Crystal, Space group, Theory, ΔE_f [eV/atom]
Rb₂KCeCl₈, "P1̄, no. 2", r2SCAN+rVV10, -2.11
NiCu, "C2/m, no. 12", r²SCAN, 0.07
SrLa₃Mn₄O₁₂, "Im3̄m, no. 229", r2SCAN+U, -2.90
Sc₅Mg₂Rh₂Pt, "P4/mbm, no. 127", r²SCAN, -0.69